Within r2SCAN, Be2CdMgTe4 (P3m1) is found to have a computed lowest direct bandgap of 2.040 eV.

Within LDA, octasulfur monoxide (S8O) (Pca21) (at 2 GPa) is found to have a computed lowest direct bandgap of 2.019 eV.